Simulation summary

Compound	Space group	Case	Theory	Remark	Result
ScAuGe	F4̄3m	uniaxial [111] strain of -1.6%	PBEsol	-	strain energy 2.565 meV per atom; σ_uniaxial (tensile > 0) -2.538 GPa
KAuSe₂	P4/mbm	under biaxial strain of -1% in the (100) plane	PET-MAD-S 1.6 (machine-learned potential)	-	strain energy 1.052 meV per atom; mean in-plane stress σ∥ (positive = tensile) -0.652 GPa
BeCN₂	I4̄m2	uniaxial [001] strain of -1%	r2SCAN	-	strain energy 1.259 meV per atom; σ_uniaxial (tensile > 0) -4.055 GPa
Nb₅Mo	Cmmm	uniaxial [010] strain of -3.6%	PBEsol	doubtful	strain energy 4.094 meV per atom
wolframite-type ScTaO4	P2/c	-1% uniaxial strain along [010]	vdW-DF-cx	-	strain energy 0.530 meV per atom; σ_uniaxial (tensile > 0) -1.497 GPa
chalcopyrite CuBS₂	-	+4.5% axial strain along [001] at fixed cross-section	PBEsol	-	strain energy 14.76 meV per atom; σ_uniaxial (tensile > 0) 7.650 GPa
Ba2BiNbO6	R-3	+2% biaxial strain in the (0001) plane, other dimensions held	PET-OMat-S (machine-learned potential)	-	strain energy 11.22 meV per atom; mean in-plane stress σ∥ (positive = tensile) 5.230 GPa
In₂Al₂P₃As	R3m	+3% (0001) biaxial strain, out-of-plane dimension fixed	PET-OMAD-S (machine-learned potential)	-	strain energy 20.51 meV per atom; mean in-plane stress σ∥ (positive = tensile) 4.389 GPa
elpasolite K₂LiAlH₆	-	under biaxial strain of +1.6% in the (001) plane	PET-OMat-S (machine-learned potential)	-	strain energy 0.885 meV per atom; mean in-plane stress σ∥ (positive = tensile) 0.696 GPa
Cs2BaCaZnSe4	Cm	+3% biaxial strain in the (010) plane, other dimensions held	BEEF-vdW	-	strain energy 6.752 meV per atom; mean in-plane stress σ∥ (positive = tensile) 0.899 GPa
rhombohedral Sb	R3̄m	under biaxial strain of +1% in the (112̄0) plane	r2SCAN+D3(BJ)-ATM	-	strain energy 1.359 meV per atom; mean in-plane stress σ∥ (positive = tensile) 0.707 GPa
Na₃MoO₃F₃	R3	under biaxial strain of -1.5% in the (0001) plane	r2SCAN	-	strain energy 1.964 meV per atom; mean in-plane stress σ∥ (positive = tensile) -1.615 GPa
InAlSb₂	R3m	uniaxial [112̄0] strain of +0.8%	PET-OMAD-S (machine-learned potential)	-	strain energy 0.382 meV per atom; σ_uniaxial (tensile > 0) 0.493 GPa
NaLuO₂	P6₃/mmc	uniaxial [11̄00] strain of +2%	PET-OMAD-S (machine-learned potential)	-	strain energy 4.338 meV per atom; σ_uniaxial (tensile > 0) 5.149 GPa
AlB2P2As	Imm2	-0.5% biaxial strain in the (100) plane	r2SCAN	-	strain energy 0.789 meV per atom; mean in-plane stress σ∥ (positive = tensile) -1.605 GPa
CaMgS2	P4/mmm	+3.6% biaxial strain in the (001) plane, other dimensions held	PET-MAD-S 1.6 (machine-learned potential)	-	strain energy 25.09 meV per atom; mean in-plane stress σ∥ (positive = tensile) 4.914 GPa
BaCaAg₂As₂	P3̄m1	under biaxial strain of +2% in the (112̄0) plane	r2SCAN+SOC	-	strain energy 6.170 meV per atom; mean in-plane stress σ∥ (positive = tensile) 1.914 GPa
orthorhombic BaSi2	Pnma	+0.8% biaxial strain in the (010) plane	MACE-MPA-0 (machine-learned potential)	-	strain energy 0.750 meV per atom; mean in-plane stress σ∥ (positive = tensile) 0.506 GPa
InGaAl2N4	P-42m	+0.8% biaxial strain in the (110) plane	r2SCAN	-	strain energy 1.720 meV per atom; mean in-plane stress σ∥ (positive = tensile) 3.092 GPa
InAl₄As₂Sb₃	Cm	uniaxial [010] strain of +1%	r2SCAN	-	strain energy 0.751 meV per atom; σ_uniaxial (tensile > 0) 0.867 GPa
Li₂PbGeS₄	I4̄2m	uniaxial [001] strain of -1.2%	LDA	-	strain energy 0.423 meV per atom; σ_uniaxial (tensile > 0) -0.583 GPa
CdHgZn₂Se₄	P4̄2m	+4.5% shear, axes [110] and [001]	r2SCAN	-	strain energy 4.624 meV per atom; τ 1.279 GPa
Ga₃AlSb₄	Amm2	uniaxial [001] strain of +2.4%	PBEsol	-	strain energy 3.001 meV per atom; σ_uniaxial (tensile > 0) 1.422 GPa
PdCu₂	C2/m	+2.4% axial strain along [100] at fixed cross-section	MEAM (force field)	-	strain energy 4.687 meV per atom; σ_uniaxial (tensile > 0) 4.925 GPa